CoPd (10-10) surface (R-3m), slab thickness = 6.2 Å
functional: r²SCAN+rVV10
work function Φ: 4.8 eV